DFT results

crystal; space group; method; modulus of rigidity [GPa]; Young's modulus of elasticity [GPa]
AgZn2AlSe4; I-4; r²SCAN+rVV10; 23; 62
BaB2S4; Cc, monoclinic; r2SCAN; 17; 44
Ti11O18; P1, triclinic; r2SCAN; 85; 223
Mg3MoO6; R-3, rhombohedral; r2SCAN; 72; 185
CaSnAs; P4/nmm, tetragonal; r²SCAN+rVV10; 29; 72
BaNi2F6; P-31m, trigonal; r²SCAN+U; 24; 64
Sc3CuGe3; C2/m, monoclinic; r2SCAN; 65; 160
Rb3NaCr2O8; P-3m1; r2SCAN; 18; 46